| Crystal | Space group | System | Functional | Electron SBH on Al(001) (r2SCAN+rVV10, HSE06 edges) [eV] | p-type Schottky barrier height with Al(001) (r2SCAN+rVV10, HSE06 band edges) [eV] |
|---|---|---|---|---|---|
| monoclinic Ca2GeHfO6 | P21/c | partner: Al(001) | r2SCAN+rVV10 with HSE06's edges | 2.53 | 3.80 |